Simulation summary

At the RPBE at r2SCAN's lattice level, the H<sub>i</sub>-Mg<sub>Al</sub> complex in aluminium nitride (AlN) (Cs geometry, charge q = 0) shows a H-N bond distance at the defect site of 1.040 Å and a H...N separation between the hydrogen of the defect and the closest acceptor it points towards of 2.168 Å.